formula, symmetry, case, theory, remark, result
O interstitial in an O-enriched TaN(001)/a-SiO2/TaN(001) stack (+4.0 O/nm²), -, "at interface 2, 2.1 Å away from the last atomic plane of the electrode, 8.0×10¹³ cm⁻²", r2SCAN, one site in one model; only its sign was checked against measurements, "change in electron barrier height, ΔΦB,n (positive = higher EWF) 0.21 eV"
quartz (SiO2), "P3221, no. 154", "Sn–vacancy complex (Sn_{Si}–V_{O}), charge -1, spin 1/2, about C1 symmetry, nucleus: O with 2 Si at 1.61 to 1.62 Å, 3.35 Å from the atom with the most spin", r2SCAN on HSE06 geometries, -, ¹⁷O NQCC -5.37 MHz; atomic spin population (Voronoi partitioning) 0.027 electrons
β-Si3N4(0001) surface with 6.0 NH2 groups and 6.0 NH groups per nm², -, "etch step (*N)2SiF2 + MeOH(g) → (*N)SiF2(OCH3) + *NH (MeOH breaking the Si-N back bond; once the site has reacted with 1 HF; the site also has a dative bond to *NH2), supercell cross-section 1.50 nm²", transition-state theory on RPBE//r2SCAN+rVV10, r2SCAN+rVV10 missed its lab check on barriers, log10(r/s⁻¹) for barrier crossing per vacant site from the gas at 1 Torr and 25 °C -37.5; log10(r/s⁻¹) for barrier crossing per vacant site from the gas at 1 Torr and 250 °C -21.3; log10(r/s⁻¹) for barrier crossing per vacant site from the gas at 1 Torr and 600 °C -12.5; log10 of the rate constant in s⁻¹ for reaction from the adsorbed state at 25 °C -29.5; log10 of the rate constant in s⁻¹ for reaction from the adsorbed state at 250 °C -12.4
reaction Al(CH3)* + H* → Al* + CH4* on Al-terminated θ-CuAl2(001), -, -, rev-vdW-DF2, this method missed its lab check; a lower minimum lies just before the saddle, "ETS − EIS, with the reactants adsorbed separately as the initial state 1.43 eV"